Calculated properties

| Crystal | Space group | System | Method | DOS within ~0.4 eV of EF [states/eV per atom] |
|---|---|---|---|---|
| Al4Ga3InSr2Ba2 | I4mm | +4.5% shear strain between [110] and [001] | optB86b-vdW | 0.378 |